Computed values

r2SCAN meta-GGA gives Ni$_{7}$Fe$_{3}$Gd$_{2}$ (P2/m, monoclinic) a calculated band gap of 0.00 eV.
G0W0 with spin-orbit coupling gives MoO$_{2}$F$_{2}$ (molybdenum difluoride dioxide) (Cmcm, orthorhombic) a calculated band gap of 5.52 eV.
HSE06 hybrid DFT gives Ta$_{2}$TiSbTe$_{6}$ (Fmm2, orthorhombic) a calculated band gap of 0.78 eV.
HSE06 hybrid DFT predicts that WRb$_{2}$O$_{2}$F$_{4}$ (P$\bar{1}$, triclinic) has a calculated band gap of 5.83 eV.